monoclinic Bi₂Mg in C2/m | r2SCAN+rVV10 | dip position in the reflection spectrum: 410 nm | dip reflectivity R_dip: 56 %